Simulation summary

Crystal, Symmetry, Functional, Volume [Å³ per atom]
NaBrF, I4/mmm, DFT (r2SCAN), 19.2